DFT results

Formula & Space group & Case & Method & Remark & Result \\
\hline
NbCo$_2$Cu & Fm$\bar{3}$m & - & HSE03 & doubtful: a missing or small moment may come from starting with too little spin, or none & density of states within about 0.2 eV of the Fermi energy 0.199 states/eV per atom; average Fermi velocity 3.638 10⁵ m/s; G$_{Hill}$ 83.15 GPa; modulus of elasticity (Hill average) 222.2 GPa; C11 278.6 GPa; C12 199.7 GPa \\
BaIr$_2$Ni & R3m & - & vdW-DF-C09 & - & density of states within about 0.2 eV of the Fermi energy 1.010 states/eV per atom; average Fermi velocity 1.143 10⁵ m/s \\
GaAl3N3As & P3m1 & -2.4% biaxial strain in the (0001) plane, other dimensions held & DFT-PBEsol & - & density of states within about 0.2 eV of the Fermi energy 0.219 states/eV per atom; average of the two in-plane principal stresses (tension taken as positive) -7.331 GPa \\
Ti$_4$PdAg$_3$ & P4/mmm & - & AM05 & - & density of states within about 0.2 eV of the Fermi energy 1.238 states/eV per atom \\
Ti$_2$PdN & R3m & - & r2SCAN+rVV10 & - & density of states within about 0.2 eV of the Fermi energy 0.778 states/eV per atom; average Fermi velocity 2.360 10⁵ m/s \\
LaPdSn & P6$_3$/mmc & - & hybrid DFT (HSE06) & - & density of states within about 0.2 eV of the Fermi energy 0.629 states/eV per atom; G$_{Hill}$ 33.84 GPa; modulus of elasticity (Hill average) 88.07 GPa; VRH Poisson's ratio 0.301; speed of sound (longitudinal, polycrystalline) 3.839 km/s; isotropic aggregate V$_S$ 2.048 km/s \\
Au$_2$AgGa & I4/mmm & - & DFT-PBEsol & - & density of states within about 0.2 eV of the Fermi energy 0.337 states/eV per atom; average Fermi velocity 9.489 10⁵ m/s \\
ordered Ti$_{0.5}$Hf$_{0.5}$Ir & P4/mmm & on the lattice of ScHfIr2 & DFT (r2SCAN) & - & density of states within about 0.2 eV of the Fermi energy 0.802 states/eV per atom; average Fermi velocity 2.916 10⁵ m/s; Drude ħω_p (rms average over x, y and z) 4.192 eV; ħω_p,ab 3.945 eV; Drude plasma frequency for light polarized along c 4.647 eV; bulk resistivity × MFP, directional mean 12.38 10⁻¹⁶ Ω m² \\